Formula & Symmetry & Functional & Ionization potential [eV] \\
\hline
Li$_{5}$AsSe$_{4}$Br$_{2}$(010) & Amm2 & r²SCAN+rVV10 & 6.24 \\
PdTeI$_{2}$(001) & P$\bar{1}$ & r²SCAN+rVV10 & 5.80 \\